First-principles data

CsHf11Bi3 [P-3m1, no. 164] by r2SCAN+rVV10 → shear modulus 14 GPa, Young's modulus E 38 GPa
Nb2TeBr3 [C2/m, no. 12], (001) face by r2SCAN+D4 → ionization energy 4.71 eV
Ru2AlSi [Fm-3m] by DFT (r2SCAN) → E_f -0.75 eV per atom
Pt7Ag8Sn [R-3m], (0001) surface, slab: large by learned potential, on a structure that it relaxed and DFT didn't → H2O adsorption energy from a machine learning potential (structure relaxed with that potential, not DFT) -0.40 eV, NH3 adsorption energy from a machine learning potential (structure relaxed with that potential, not DFT) -0.78 eV, ΔE_ads(H2O) − ΔE_ads(NH3) predicted by a machine-learning force field (MLFF) on a structure relaxed by the MLFF rather than DFT 0.38 eV